Simulation summary

According to r2SCAN+U, orthorhombic CoAsO4 in Cmmm has a formation energy of -1.28 eV per atom.
At the r2SCAN level, orthorhombic MgNa6SeS3 in Pmn21 shows a formation energy of -1.33 eV per atom.